DFT results

According to PBE, Sc2Ru3Fe3C2 [P-4m2] has a density of states within about 0.2 eV of the Fermi level of 0.927 states/eV per atom, a spin polarisation near the Fermi level of -48.55 % and a largest spin moment on one atom of 0.984 μB. According to PET-OMat-S (machine-learned potential), a 2D sheet of CaH2O2 (remark: without LO-TO splitting) has a top optical phonon of 3805 cm-1.